EAM (force field) run on TaW2 (10-10) (P-3m1, No. 164), 15.8 Å thick film finished: surface energy γ = 2.8 J/m2
PET-MAD-S 1.6 (machine-learned potential) run on CaAg (010) (Cmcm, No. 63), 5.7 Å thick film finished: surface energy γ = 0.5 J/m2
PBE run on Nb2W2Mo (100) (C2/m, No. 12), 6.6 Å thick film finished: surface energy γ = 3.5 J/m2
r2SCAN run on TiNbRu2 (110) (P4/mmm, No. 123), 8.6 Å thick film (remark: doubtful: it includes the strain energy of another functional's geometry) finished: surface energy γ = 2.4 J/m2